DFT results

Calculations on a regular Si-N bond near the nitrided SiO₂/4H-SiC interface on the polar faces (0.3 Å into the amorphous SiO2 from interface 1, the Si face, (0001), of 4H-SiC against nitrided SiO2, total charge 0, reaction: Si-N + NH3 → Si-NH2 + H-N) with HISS (remark: one path at one site in one model; not checked against measurements) yield an energy of the initial state relative to the neutral site alone and NH3 in the gas of 0.05 eV and an energy of the final state relative to the neutral site alone and NH3 in the gas of 2.50 eV.